Computed values

monoclinic ZrO2 (P2_1/c, monoclinic), N_{O}–Hf_{Zr} complex, charge +2, spin 1/2, on the O site with 3 Zr at a mean 2.09 Å, about C1 symmetry, nucleus: Zr with 7 O at 2.07 to 2.31 Å, 3.15 Å from the atom with the most spin; HSE (remark: the isotropic part lacks core polarization); axial hyperfine parameter b of ⁹¹Zr (defined by A∥ = a + 2b) -1.85 MHz